First-principles data

Task: estimate the GGA-PBEsol result for GaAl3As2Sb2 (space group P-4m2) (remark: without LO-TO splitting).
Answer: highest Γ-point phonon frequency 354 cm⁻¹

Task: estimate the GGA-PBEsol result for wolframite-type ScTaO4 (space group P2/c) (+0.75% biaxial strain in the (010) plane) (remark: without LO-TO splitting).
Answer: highest Γ-point phonon frequency 809 cm⁻¹

Task: estimate the GGA-PBEsol result for tristrontium dinitride (space group C2/m) (remark: without LO-TO splitting).
Answer: highest Γ-point phonon frequency 465 cm⁻¹

Q: What does MACE-MPA-0 (machine-learned potential) give for BaLuO₆Cl (space group P312) (remark: without LO-TO splitting)?
A: The highest Γ-point phonon frequency is 511 cm⁻¹.